{"compound": "Al₄Cu₂Ag", "space_group": "I4mm, No. 107", "system": "Zn-on-Cu substitution (ZnCu) (next to 8 Al and 4 Cu), 1/10 substitution", "method": "r²SCAN+rVV10", "DOS near EF (about ±0.4 eV) [states/eV per atom]": 0.326}
{"compound": "Y3ZrAs4", "space_group": "Cmmm", "method": "r²SCAN-L", "DOS near EF (about ±0.4 eV) [states/eV per atom]": 0.269}